compound  method  remark  enthalpy change of the reaction at 298 K [eV]
overall reaction Ti(C₆H₆)₂(g) + (1/3) Si₃H₈(g) = TiSi(s) + 2 C₆H₆(g) + (4/3) H₂(g)  ωB97M(2) with measured sublimation enthalpies and rev-vdW-DF2's formation energy of the solid  the same calculation in ωB97M-V missed its lab check  -1.87